DFT results

[r²SCAN] tetragonal Ca2Ru3RhSi4 (#115): permittivity at 633 nm (ε1) = 2.2, permittivity at 633 nm (ε2) = 16
[r²SCAN] ZnF3 (Pm-3m): permittivity at 633 nm (ε1) = -4.5, permittivity at 633 nm (ε2) = 2.3
[r²SCAN] orthorhombic CaPd3Al5 (#63): permittivity at 633 nm (ε1) = -11, permittivity at 633 nm (ε2) = 11
[r²SCAN] PdAu8Sn2 (Immm): permittivity at 633 nm (ε1) = -13, permittivity at 633 nm (ε2) = 16
[r²SCAN] tetragonal NiIr3Ga4 (#139): permittivity at 633 nm (ε1) = -1.0, permittivity at 633 nm (ε2) = 17
[r²SCAN] trigonal Sr2RhC2 (#164): permittivity at 633 nm (ε1) = 6.0, permittivity at 633 nm (ε2) = 7.4
[r²SCAN] orthorhombic TiIr2Al8 (#71): permittivity at 633 nm (ε1) = 6.6, permittivity at 633 nm (ε2) = 20
[r²SCAN] cubic SrCaPd4 (#216): permittivity at 633 nm (ε1) = -6.3, permittivity at 633 nm (ε2) = 21
[r²SCAN] tetragonal Ti3Co2Ir (#123): permittivity at 633 nm (ε1) = 14, permittivity at 633 nm (ε2) = 20
[r²SCAN+rVV10] monoclinic LaY2ScTe4 (#10): permittivity at 633 nm (ε1) = -1.2, permittivity at 633 nm (ε2) = 3.4
[r²SCAN] orthorhombic Hf3CN2 (#71): permittivity at 633 nm (ε1) = -8.3, permittivity at 633 nm (ε2) = 2.5
[r²SCAN] BiPtTeO6 (P-31c): permittivity at 633 nm (ε1) = 5.2, permittivity at 633 nm (ε2) = 0.09